Calculated properties

Q: What does LC-ωPBE-D3(BJ)/SMD//B3LYP-D4 give for HF2⁻-mediated Si–Si scission of SiF3-SiF3 (a cluster representing silicon) in aqueous medium (3 further explicit waters, etchant at 1 mol/L, associative path) (remark: this method missed its lab check; the change with temperature is unreliable)?
A: The log10 of the Eyring rate per bond in s⁻¹ (80 °C, 1 mol/L of etchant) is 4.4.

Q: What does r2SCAN+rVV10 give for an isolated slab with 6 metal-atom layers built from bulk P21/c ZrO2 in the (010) orientation (with 2 H2O taken up on each face per 27 Å² cell) (remark: not checked against measurements; sensitive to the arrangement of H; the k-mesh can miss a band edge)?
A: The electron affinity (from the bulk band edge, mean of both faces) is 1.92 eV.

Task: estimate the PBEsol ΔSCF on r2SCAN+rVV10 geometries result for a Cl atom (bonded to O of the surface) of reacted Cl2 (split into Cl (on O) and Cl (on In)) on uncovered (111) face of In2O3 in its bixbyite form (coverage 0.56 per nm²) (remark: not checked against measurements; other products may be lower; less sure, as electrons probably drifted into a level that the hole pulls down).
Answer: core-level Cl 2p3/2 binding-energy shift (relative to Cl bonded to Cl in gaseous Cl2) -2.55 eV

Q: What does r²SCAN give for Y_Ta in Ta (space group Im-3m, #229) (remark: the same calculation in PBEsol missed its lab check)?
A: The isotropic principal value of the elastic dipole (positive if it expands the crystal) is 10.6 eV.

Task: estimate the r²SCAN result for I trapped at a vacancy in Pd (space group Fm-3m) (remark: not checked against measurements; run without spin, though r2SCAN would give the crystal moments; the small cell strains the interstitial, raising its energy).
Answer: log10 of the vacancies per host atom needed to trap half of the I (100 °C) -65.2, log10 of the vacancies per host atom needed to trap half of the I (400 °C) -36.1 and log10 of the vacancies per host atom needed to trap half of the I (800 °C) -22.7

Q: What does PBEsol + harmonic transition-state theory on rescaled r2SCAN geometries and vibrations give for Ar_i migration in CoAl (space group Pm-3m, #221) (remark: not checked against measurements; run without spin, though r2SCAN would give the crystal moments; the small cell strains the interstitial, raising its energy; the small cell strains the saddle, raising its energy; most of the impurity would be trapped at vacancies, so a measured diffusivity would be lower)?
A: The log10 of the diffusivity in m²/s (100 °C) is -10.5, the log10 of the diffusivity in m²/s (400 °C) is -8.9, the log10 of the diffusivity in m²/s (800 °C) is -8.3, the activation energy of diffusion (Arrhenius slope at 400 °C) is 0.25 eV and the log10 of the diffusion prefactor D0 in m²/s (400 °C) is -7.1.

Task: estimate the rev-vdW-DF2 result for an ordered monolayer of the carboxylic acid C7H6O2 (R-COOH → RCOO* + ½ H2, R = phenyl) on Au(111) (clean surface) (4.58 molecules per nm², 2 per cell) (remark: this kind of calculation missed its lab check; such changes were mostly too negative; without the herringbone reconstruction).
Answer: change in work function on coating -1.09 eV

Q: What does PBEsol give for the band of the antisymmetric Si-O stretch of O bonded to Ru and two Si (one mode per cell) at the reacting site after the step O-Ru(C5H5)* + H2O → O-Ru(OH)* + CpH (earlier: RuCp2 binds at O-H and loses Cp as CpH) on α-cristobalite SiO2(101) with a single-silanol density of 4.9 nm⁻² (1.6 nm² cell) (remark: such values missed their lab check in r2SCAN+rVV10; the product may have lower forms)?
A: The harmonic wavenumber is 995 cm-1.

Q: What does r2SCAN on r2SCAN+rVV10 geometries give for a Cl atom (in Cl4Si2; bonded to Si, and to Si of the surface; Cl-Si 2.22 Å, Cl-surface Si 2.33 Å) of reacted Si2Cl6 (split into Cl4Si2 (on N and Si) and 2 × Cl (on Si)) on clean β-Si3N4(0001) surface (coverage 0.67 per nm²) (remark: the surface is metastable, as it has a lower form; other products may be lower)?
A: The Bader charge of Cl (ground state) is -0.74 e, the Bader charge of Cl (with the core hole, counting its charge) is -0.04 e and the adsorbate's gain of Bader electrons with the core hole (which overstates the charge transfer) is 0.28.

Q: What does r²SCAN give for the Mg_Ti substitutional defect at the (131) twin boundary in C54-type TiSi2 (one solute atom per 0.73 nm², with a the shortest axis and c the longest) (remark: not checked against measurements)?
A: The segregation energy from a substitutional site in bulk TiSi2 (negative if bound) (most stable site) is -0.50 eV.

Q: What does r2SCAN ΔSCF on r2SCAN+rVV10 geometries give for an O atom (in C8H10O2Ru; bonded to C, and to W of the surface) of the adsorbed product of the step Ru(dmbd)(CO)3 → Ru(dmbd)(CO)2* + CO* (dmbd = 2,3-dimethylbutadiene) on bare W(110) (coverage 0.88 per nm²) (remark: its lab check passed, but had no case like this; the product may have lower forms)?
A: The core-level O 1s binding energy (from the Fermi level, calibrated to one measured line) is 530.66 eV.

Task: estimate the PBEsol ΔSCF on HSE06+D3(BJ) geometries result for a Hf atom (bonded to 6 O at 2.00 to 2.43 Å and 1 Cl at 2.44 Å; bonded to the added Cl; 2.6 Å into the amorphous HfO2 from the interface) at an O dangling bond (backed by two Hf) with Cl in place of the O (charge 0; 1.0 Å into the amorphous HfO2 from the interface) in a stack of amorphous HfO2 on monolayer WS2 (remark: atoms' shifts narrowly missed their lab check; one small model of the interface; the frozen core made Hf's shifts 21% too large in test molecules).
Answer: core-level Hf 4f binding-energy shift (relative to the mean line inside the amorphous HfO2 without the defect) -0.30 eV, initial-state part of the Hf 4f shift (relative to the mean line inside the amorphous HfO2 without the defect) -0.25 eV and final-state (screening) part of the Hf 4f shift (relative to the mean line inside the amorphous HfO2 without the defect) -0.05 eV

Task: estimate the HSE06 result for the (Cl_O–Li_Ga) defect complex in beta-Ga2O3 (charge 0, spin 1/2, on the Ga site with 4 O at a mean 1.84 Å and the O site with 3 Ga at a mean 1.91 Å, about C1 symmetry, nucleus: Ga with 4 O at 1.82 to 1.89 Å, 1.89 Å from the atom with the most spin) (remark: the isotropic part lacks core polarization).
Answer: principal ⁶⁹Ga hyperfine value (smallest in size) -73.9 MHz, principal ⁶⁹Ga hyperfine value (middle in size) -77.1 MHz and principal ⁶⁹Ga hyperfine value (largest in size) -78.9 MHz

Task: estimate the r2SCAN with semicore states result for an O atom (bonded to 1 In and 3 Zn at 1.92 to 2.08 Å) in non-crystalline In-Zn oxide of metal composition In:Zn = 1:1 (defect-free, quenched sample 5) (remark: such values missed their lab check; a learned potential made the glass).
Answer: quadrupole coupling C_Q of ¹⁷O 3.35 MHz

Task: estimate the TASK on r2SCAN geometries result for Be-doped GaAlAs2 (P-4m2, 6.25% of Ga sites substituted, 6.8×10²⁰ cm⁻³) (ordered alloy, periodic array of neutral dopants, at the undoped r2SCAN lattice, no spin-orbit coupling) (remark: the same calculation in HSE06 missed its lab check).
Answer: optical effective mass of the holes 0.484 m_e and unscreened plasma energy 1.40 eV

Task: estimate the rev-vdW-DF2 result for Ru(C2H5)Cp(CO)2 adsorbed on Ru(10-11) (remark: this method missed its lab check on binding energies; some starts fell apart, so it may be short-lived).
Answer: harmonic free energy of adsorption at 10 Pa (200 °C) -2.11 eV, harmonic free energy of adsorption at 10 Pa (300 °C) -1.77 eV and harmonic free energy of adsorption at 10 Pa (400 °C) -1.45 eV

Q: What does r2SCAN+rVV10 give for the etch step CF4(g) → CF3 (on 3 Ta) + F (on 3 Ta) (CF4 breaking its C-F bond) on θ-TaN(0001)-Ta termination, clean (0.89 nm² cell) (remark: not checked against measurements; a structure isn't fully relaxed; its electronic state is in doubt; the surface is metastable, as it has a lower form)?
A: The activation barrier (from the adsorbed state) is 0.91 eV, the transition-state energy (relative to the separated reactants) is 0.71 eV and the overall barrier (largest rise from any state to a later one) is 0.91 eV.

Q: What does HSE06 give for B on Al's site next to Ge on Al's site in wurtzite AlN (space group P63mc) (charge 0, spin 1/2, about C1 symmetry, nucleus: N with 3 Al at 1.88 to 1.90 Å and 1 Ge at 1.95 Å, 1.95 Å from the atom with the most spin) (remark: this charge is never the stable one)?
A: The isotropic ¹⁴N hyperfine coupling a is 31.0 MHz, the axial ¹⁴N hyperfine coupling b (A∥ = a + 2b) is 2.96 MHz, the quadrupole coupling eQVzz/h of ¹⁴N is 1.56 MHz, the field-gradient asymmetry η is 0.22, the net spin on the atom (in its Voronoi cell) is 0.066 electrons and the net s spin on the atom (in its PAW sphere) is 0.010 electrons.

Q: What does rev-vdW-DF2 on r2SCAN+rVV10 geometries give for one H2O molecule in amorphous-phase SnO2 (at one cell's lowest site, centred 1.72 Å from the nearest atom of the undisturbed glass, closest contact H to O 1.38 Å) (remark: not checked against measurements; a learned potential made the glass; bonds of the glass change; for the intact gas, which may also react with the glass)?
A: The solution energy (from the free gas, negative if bound) is -0.24 eV.

Task: estimate the DD-r2SCAN result for Co_Mg in rock salt MgO (net spin 0 μB at charge +1 and 1 μB at charge 0, in a metastable form at charge 0) (remark: the spin is unsure; a lower electronic state was found; such values missed their lab check).
Answer: vertical emission energy if radiative (electron capture at charge +1) 3.77 eV, vertical photoionization energy (electron release from charge 0) 7.38 eV, vertical emission energy if radiative (hole capture at charge 0) 1.24 eV and vertical photoionization energy (hole release from charge +1) 4.85 eV

Task: estimate the r2SCAN ΔSCF on r2SCAN+rVV10 geometries result for a Mo atom (bonded to 6 C) of intact adsorbed Mo(CO)6 on amorphous HfO2 with 6.7 F per nm² (coverage 0.84 per nm²) (remark: not checked against measurements; one small patch, and a learned potential made the glass; the surface is metastable, as it has a lower form; less sure for a transition metal in a compound).
Answer: core-level Mo 3d5/2 binding-energy shift (relative to Mo bonded to 6 C in gaseous hexacarbonylmolybdenum) -0.05 eV, initial-state part of the Mo 3d5/2 shift (relative to Mo bonded to 6 C in gaseous hexacarbonylmolybdenum) 0.78 eV and final-state (screening) part of the Mo 3d5/2 shift (relative to Mo bonded to 6 C in gaseous hexacarbonylmolybdenum) -0.83 eV

Task: estimate the r2SCAN+rVV10 result for a bilayer of MoSiGeN4 (N-Si-N-Mo-N-Ge-N from the bottom) sliding from AbBcBbA BaAcAaB to AbBcBbA CbBaBbC stacking (sites lettered from the bottom, anions in capitals) (remark: not checked against measurements).
Answer: magnitude of the electrostatic potential step across a lone MoSiGeN4 layer on this lattice 0.527 V, change in the electrostatic potential step (vacuum above minus below) 86.3 mV, switchable 2D polarization (half the magnitude of the change in the vertical dipole per area) 0.382 pC/m, interlayer binding energy (in AbBcBbA BaAcAaB stacking) 29.58 meV/Å², sliding barrier (out of AbBcBbA BaAcAaB stacking) 44.70 meV per unit cell and sliding barrier per area (out of AbBcBbA BaAcAaB stacking) 5.963 meV/Å²

Task: estimate the r²SCAN result for the (Sc_Ga–Si_Ga) defect complex in wurtzite GaN (space group P63mc, #186) (charge +1, C1 symmetry, local vibrational mode: the 5th highest of 7, in a phonon gap) (remark: its lab check passed, but had no case like this).
Answer: harmonic wavenumber 412 cm-1 and harmonic wavenumber (³⁰Si in place of ²⁸Si at the defect's Si) 406 cm-1

Q: What does LC-ωPBE-D3(BJ)/SMD//B3LYP-D4 give for wet-chemical Si-H bond oxidation by aqueous H2SO5 in a SiH2(SiH3)-H cluster representing silicon (3 further explicit waters, etchant at 1 mol/L, its parts already together, one-step oxidation) (remark: this method missed its lab check)?
A: The Gibbs energy of the reactant complex relative to the separated reactants (25 °C) is 30.9 kJ/mol, the Gibbs energy of the transition state relative to the separated reactants (Si-O forms, H-O forms, Si-H breaks, O-O breaks and H transfer, 25 °C) is 161.7 kJ/mol and the Gibbs energy of the product complex relative to the separated reactants (25 °C) is -410.1 kJ/mol.

Q: What does PBEsol give for (Si, C)-codoped zb-Al0.75Sc0.25N (Si on 4.17% of cation sites, C on 4.17% of anion sites) (stress-free, one quasi-random Al34Sc12Si2C2N46 cell) (remark: not checked against measurements)?
A: The energy relative to the wurtzite phase is 88.9 meV per formula unit.

Q: What does harmonic transition-state theory on r2SCAN+rVV10//rev-vdW-DF2 give for the reaction SiH3N(CH3)2* → SiH2N(CH3)2* + H* on Si-terminated PtSi(011) (axes b < a < c) precovered with 3.8 N(CH3)2 per nm² (1.58 nm² cell) (remark: the same calculation in rev-vdW-DF2 missed its lab check on clean surfaces' barriers; may be too fast, as any rise to the separated fragments isn't counted)?
A: The log10 of the forward rate constant in s⁻¹ (200 °C) is 10.2, the log10 of the forward rate constant in s⁻¹ (300 °C) is 10.6 and the log10 of the forward rate constant in s⁻¹ (400 °C) is 10.9.

Q: What does r²SCAN give for interstitial Ni in Ta4N3 (space group I4/mmm) (vacancy-ordered rock-salt structure) (remark: not checked against measurements; the ideal crystal is unstable in this method)?
A: The solution energy (against bulk Ni) is 2.43 eV.

Q: What does HSE06 on r2SCAN geometries give for an O atom (bonded to 2 In and 1 Zn; 3.59 Å from the defect) at interstitial H (charge -1; as H on metal; nearest metals Zn at 1.7 Å, Zn at 1.8 Å, In at 3.0 Å, Ga at 3.0 Å and In at 3.2 Å) in In-Ga-Zn oxide (amorphous, 2:1:2 metal atomic ratio) (remark: such values missed their lab check; a learned potential made the glass; usually not the lowest form at this charge)?
A: The quadrupole coupling C_Q of ¹⁷O is 6.05 MHz.

Q: What does r2SCAN+rVV10 give for a W atom (in F5W; bonded to 5 F, and to 2 Ge of the surface) of reacted WF6 (split into F5W (on Ge and Si) and F (on Si)) on p(2×2) asymmetric-dimer phase of clean Si0.5Ge0.5(100) (coverage 0.82 per nm²) (remark: one random arrangement of the alloy; other products may be lower)?
A: The shortest bond length W-F is 1.85 Å, the longest bond length W-F is 2.23 Å, the shortest bond length W-Ge (to the surface) is 2.59 Å, the longest bond length W-Ge (to the surface) is 2.91 Å and the height above the adsorbate-free surface's top heavy atom is 1.2 Å.

Q: What does rev-vdW-DF2 give for solid Ti(C9H15N2)(C5H5)Cl2 (C9H15N2 has SMILES CC(C)c1cc(C(C)C)[n-]n1) (molecular crystal, space group P21/c, 12 formula units per primitive cell)?
A: The density is 1.410 g/cm³ and the lattice constant along the unique axis is 14.976 Å.

Q: What does HISS give for F_O in amorphous In-Ga-Zn-O (In:Ga:Zn = 2:1:1) (at an O site originally bonded to Zn at 1.99 Å, Zn at 2.02 Å, In at 2.15 Å, In at 2.17 Å) (remark: a learned potential made the glass; not checked against measurements; one site in one model)?
A: The Fermi level, counted upwards from the conduction band minimum, at which the ion takes two electrons and parts into a neutral O vacancy and a distant ion (charge +1) is 0.52 eV.

Q: What does r²SCAN give for an O atom (bonded to 1 In and 2 Zn; 2.61 Å from the defect) at an O vacancy holding one H (charge -1; as H on metal; the missing O was bonded to 2 In, 1 Ga and 1 Zn; nearest metals In at 1.7 Å, Ga at 1.8 Å, Zn at 2.3 Å, In at 2.5 Å and Zn at 3.8 Å) in amorphous In-Ga-Zn oxide (In:Ga:Zn = 4:1:1) (remark: such values missed their lab check; a learned potential made the glass; metals trap two of the electrons, and in HSE06 such forms are almost never as stable as charge +1)?
A: The quadrupole coupling C_Q of ¹⁷O is 4.45 MHz and the field-gradient asymmetry η is 0.47.